Compound; Symmetry; Theory; Remark; Electronic DOS in a window of about ±0.2 eV centered on the Fermi energy [states/eV per atom]
Nb5WMo4; No. 123; r2SCAN; doubtful; 0.636